First-principles data

| crystal | space group | system | method | remark | result |
|---|---|---|---|---|---|
| scheelite-type O4ScV | - | (101) surface plane | r²SCAN | - | surface energy 0.93 J/m² |
| intermetallic LuScAl | P4mm | - | r²SCAN | - | bulk modulus 64 GPa |
| Ag3Sn5P6 | I-42m | (001) surface | r²SCAN | - | work function 4.45 eV |
| F2Sr2Te | I4/mmm | - | r²SCAN | - | shear modulus 27 GPa; Young's modulus 68 GPa |
| ordered InSb0.25P0.75 | I-42m | - | r2SCAN+rVV10 | - | bulk modulus 63 GPa |
| VMnB8 | P21212 | - | r²SCAN | the magnetic order is undecided | net moment 0.01 μB per atom |
| NiIn14Ge6S28 | P-1 | (001) surface | r²SCAN | - | ionization potential 5.45 eV |
| NaPb8Sn18Te27 (sodium lead tin telluride) | Fm-3m | - | r²SCAN | - | shear modulus 25 GPa; Young's modulus 63 GPa |